Calculated properties

1. monoclinic HfO2 (space group P21/c), Rh on Hf's site, charge -2, spin 1/2, about C1 symmetry, nucleus: O with 2 Hf at 2.00 to 2.09 Å and 1 Rh at 2.12 Å, 2.12 Å from the atom with the most spin: DD-PBE0 on HSE06 geometries isotropic ¹⁷O hyperfine coupling a -19.6 MHz, axial ¹⁷O hyperfine coupling b (A∥ = a + 2b) -2.29 MHz, quadrupole coupling eQVzz/h of ¹⁷O -3.14 MHz, net spin on the atom (in its Voronoi cell) 0.014 electrons